crystal	case	method	remark	In 1s BE shift (initial state only) vs. mean In BE of the defect-free film [eV]	initial-state In 1s core-level shift (CLS) from the same atom's binding energy in the pristine structure [eV]
low-density amorphous InGaZnO₄ (5.24 g/cm³)	In atom (bonded to 5 O; 3.91 Å from the defect) at interstitial H (charge -1; as H on metal; nearest metals Zn at 1.8 Å, In at 1.9 Å, In at 2.8 Å, Ga at 2.8 Å and In at 3.1 Å)	r2SCAN	not checked against measurements; a learned potential made the glass; usually not the lowest form at this charge; without the cell's charged background, about 0.2 eV higher per unit of positive charge; with the core hole its sign may differ	0.00	0.11